{"formula": "cubic KNaTaNbO6", "sg": "F-43m", "xc": "PBEsol", "remark": "doubtful: the cell and its end members may not have kept one structure", "energy of mixing from K2TaNbO6 and Na2TaNbO6 in the Fm-3m structure [meV/atom]": 1.839}